First-principles data

At the DFT (r2SCAN) level, the Mössbauer hyperfine parameters of 119Sn in tetragonal BaIn4Sn3 intermetallic (P4/mmm) shows a mean isomer shift against CaSnO3 or SnO2 of 2.20 mm/s. At the DFT (r2SCAN) level, the Mössbauer hyperfine parameters of 119Sn in orthorhombic Ba2Zn3Sn5 intermetallic (Ibam) shows a mean isomer shift against CaSnO3 or SnO2 of 2.22 mm/s. According to DFT (r2SCAN), the Mössbauer hyperfine parameters of 119Sn in tetragonal Y2Pd4InSn3 intermetallic (P-4m2) has a mean isomer shift against CaSnO3 or SnO2 of 1.63 mm/s. According to DFT (r2SCAN), the 119Sn Mössbauer spectrum of Ca3Fe6Sn2O16 (Pm) has a mean isomer shift against CaSnO3 or SnO2 of 0.23 mm/s. At the DFT (r2SCAN) level, the Mössbauer hyperfine parameters of 119Sn in orthorhombic Ca2PdPtSn4 intermetallic (Amm2) shows a mean isomer shift against CaSnO3 or SnO2 of 2.07 mm/s. At the DFT (r2SCAN) level, the Mössbauer hyperfine parameters of 119Sn in orthorhombic CaAgSn3 intermetallic (Cmmm) shows a mean isomer shift against CaSnO3 or SnO2 of 2.12 mm/s. According to DFT (r2SCAN), the Mössbauer hyperfine parameters of 119Sn in tetragonal YZnSn2 intermetallic (P4/nmm) has a mean isomer shift against CaSnO3 or SnO2 of 2.13 mm/s. According to DFT (r2SCAN), the Mössbauer hyperfine parameters of 119Sn in tetragonal Sr2AuZn3Sn4 intermetallic (P-4m2) has a mean isomer shift against CaSnO3 or SnO2 of 2.05 mm/s. According to DFT (r2SCAN), the Mössbauer hyperfine parameters of 119Sn in monoclinic Sn3O(PO4)3 (P2_1/m) has a mean isomer shift against CaSnO3 or SnO2 of 0.62 mm/s. According to DFT (r2SCAN), the 119Sn Mössbauer spectrum of Ca3Ir2Sn4 (C2/m) has a mean isomer shift against CaSnO3 or SnO2 of 1.91 mm/s. According to DFT (r2SCAN), the 119Sn Mössbauer spectrum of Ni3Sn2 (Pnma) has a mean isomer shift against CaSnO3 or SnO2 of 1.60 mm/s. At the DFT (r2SCAN) level, the Mössbauer hyperfine parameters of 119Sn in tetragonal La2Pt4CuSn3 intermetallic (P-4m2) shows a mean isomer shift against CaSnO3 or SnO2 of 1.57 mm/s. At the DFT (r2SCAN) level, the Mössbauer hyperfine parameters of 119Sn in monoclinic YScAu2Sn2 intermetallic (Pm) shows a mean isomer shift against CaSnO3 or SnO2 of 1.70 mm/s. At the DFT (r2SCAN) level, the 119Sn Mössbauer spectrum of La3Ru2Sn3 (C2/m) shows a mean isomer shift against CaSnO3 or SnO2 of 1.95 mm/s. According to DFT (r2SCAN), the Mössbauer hyperfine parameters of 119Sn in monoclinic Ca4In2Sn5 intermetallic (P2/m) has a mean isomer shift against CaSnO3 or SnO2 of 2.28 mm/s. According to DFT (r2SCAN), the Mössbauer hyperfine parameters of 119Sn in monoclinic Sc4Nb2Sn3N3 (scandium niobium tin nitride) (C2/c) has a mean isomer shift against CaSnO3 or SnO2 of 2.06 mm/s. According to r2SCAN+rVV10, the Mössbauer hyperfine parameters of 119Sn in orthorhombic LaSn2Bi2 intermetallic (Cmcm) has a mean isomer shift against CaSnO3 or SnO2 of 2.81 mm/s. At the DFT (r2SCAN) level, the Mössbauer hyperfine parameters of 119Sn in tetragonal Ba2Zn4Sn3Bi intermetallic (P-4m2) shows a mean isomer shift against CaSnO3 or SnO2 of 2.02 mm/s. According to r2SCAN+rVV10, the Mössbauer hyperfine parameters of 119Sn in orthorhombic BaZnSnS4 (barium zinc tin sulfide) (Fdd2) has a mean isomer shift against CaSnO3 or SnO2 of 1.32 mm/s. At the DFT (r2SCAN) level, the Mössbauer hyperfine parameters of 119Sn in tetragonal La2AuSn8 intermetallic (P4/mmm) shows a mean isomer shift against CaSnO3 or SnO2 of 2.59 mm/s. At the DFT (r2SCAN) level, the Mössbauer hyperfine parameters of 119Sn in orthorhombic YMg2ZnSn2 intermetallic (Pmc2_1) shows a mean isomer shift against CaSnO3 or SnO2 of 1.85 mm/s. According to DFT (r2SCAN), the Mössbauer hyperfine parameters of 119Sn in orthorhombic La4AuSn8 intermetallic (Pmm2) has a mean isomer shift against CaSnO3 or SnO2 of 2.15 mm/s. At the DFT (r2SCAN) level, the Mössbauer hyperfine parameters of 119Sn in orthorhombic Sr3In2Sn3 intermetallic (Cmcm) shows a mean isomer shift against CaSnO3 or SnO2 of 2.13 mm/s. According to r2SCAN+rVV10, the 119Sn Mössbauer spectrum of skutterudite Sn3Ir2Te3 (R-3) has a mean isomer shift against CaSnO3 or SnO2 of 2.13 mm/s.